First-principles data

DFT (r2SCAN) predicts that the (001) face of WIrO4 (tungsten iridium oxide) (P2_1/c, #14) (10.4 Å thick layer) has a N(E) within ~0.2 eV of E_F of 0.264 states/eV per atom. DFT (r2SCAN) predicts that the (100) face of Ni-Fe compound Ni3Fe (I4/mmm, #139) (7.0 Å thick layer) (remark: doubtful: it includes the strain energy of another functional's geometry) has a surface formation energy of 2.58 J m⁻². DFT-PBEsol gives a sheet of BN (P-6m2) (1 layer) an average electron effective mass of 0.93 mₑ. r2SCAN+D3(BJ) predicts that a two-dimensional structure of BiSbTe3 (P2_1/m, #11) (2-layer-thick film) has a cleavage energy of 0.32 J m⁻².